First-principles data

RPBE//rev-vdW-DF2 predicts that breakdown of Al(CH$_{2}$CHCH$_{2}$)(CH$_{3}$) already adsorbed on Al/Rh-terminated RhAl(110) into Al(CH$_{2}$CHCH$_{2}$)* and CH$_{3}$* (remark: this method puts whole depositions too far uphill) has a reaction energy (each species adsorbed separately) of 0.31 eV.